Calculated properties

Calculations on SrZnPt$_2$Sn [No. 119] with DFT-PBEsol yield an electronic DOS in a window of about ±0.2 eV centered on the Fermi energy of 0.448 states/eV per atom, a Hill shear modulus of 23.20 GPa, a Hill-averaged Young's modulus of 64.60 GPa, an elastic stiffness constant C$_{11}$ of 114.9 GPa, an elastic stiffness constant C$_{12}$ of 79.00 GPa and an elastic stiffness constant C$_{13}$ of 95.40 GPa.